- SnGe2N4 (space group Imma): GGA-PBEsol cell parameter a 6.011 Å, b-axis lattice constant 6.050 Å, unit cell dimension c 8.501 Å
- NbCo2Al (space group P4/mmm, tetragonal), neutral aluminum on the niobium site (Al_Nb), 32 atoms per supercell: DFT-LDA density of states N(E) averaged over approximately E_F ± 0.4 eV 0.798 states/eV per atom
- Cd6TeSSe4 (space group Cm): Stillinger-Weber (force field) volume per atom 28.2 Å³/atom
- CaGa2GeTe (space group P6_3mc, hexagonal), (11-20) surface, 8.5-Å-thick slab: GGA-PBE electron affinity χ 3.71 eV
- monoclinic GaAlO3, (1 0 0) surface, 11.7-Å-thick slab: GGA-PBE (remark: doubtful: it includes the strain energy of another functional's geometry) surface energy γ 0.65 J/m^2
- NbSiC2 (space group R3m, rhombohedral), neutral vacant carbon site (Va_C) (next to 1 Nb and 3 Si), 28 atoms per supercell: r²SCAN density of states N(E) averaged over approximately E_F ± 0.4 eV 0.372 states/eV per atom
- LiCa2Mg2B3N6 (space group Fmmm): r²SCAN electron effective mass 0.40 m_e
- inverse Heusler Mn2RuSi (space group F-43m, cubic), neutral vacant silicon site (Va_Si), relative to the pure elements, supercell of 32 atoms: GGA-PBE (remark: doubtful) E_form 3.92 eV
- TiNb2Al9 (space group C2/m), neutral Al vacancy (site 2 of 5), 36-atom cell: GGA-PBE density of states N(E) averaged over approximately E_F ± 0.4 eV 0.403 states/eV per atom
- PtCuAl4 (space group P4/mmm, tetragonal), (1 0 1) surface, 10.1-Å-thick slab: GGA-PBEsol surface energy γ 1.36 J/m^2
- TiC (titanium carbide), thin film exposing the (001) face, roughly 11 Å in thickness, outermost Ti sites occupied by Nb: vdW-DF2 calculated band-gap energy 0.00 eV
- H4NBr phase IV, (1 1 0) surface, 14.0-Å-thick slab: TPSS (remark: doubtful: it includes the strain energy of another functional's geometry) surface energy γ 0.13 J/m^2